First-principles data

At the r²SCAN level, an In atom (neighbours O at 2.02, 2.06, 2.09 and 2.10 Å; nearest metal In at 3.08 Å; 2.66 Å from the defect) at an O vacancy (charge +1; the missing O was bonded to 1 In and 2 Zn; nearest metals Zn at 1.9 Å, Zn at 2.0 Å, In at 2.7 Å, Ga at 3.6 Å and Zn at 3.6 Å) in a-InGaZnO₄ (cooling rate 270 K/ps) (remark: a learned potential made the glass; this form is never the stable one in HSE06) shows a spin-up minus spin-down s-electron count in the atomic PAW sphere of 0.002 electrons, a p-electron spin moment of the atom within its PAW sphere of 0.001 electrons and a n_d↑ − n_d↓ in the atom's PAW sphere of 0.001 electrons.